| Crystal | Symmetry | Method | Energy relative to the rock-salt phase [meV per atom] |
|---|---|---|---|
| ScN (scandium nitride) | P63/mmc, #194 | rev-vdW-DF2 | 345.3 |
| zinc blende magnesium selenide | F-43m, #216 | DFT-PBE | -14.56 |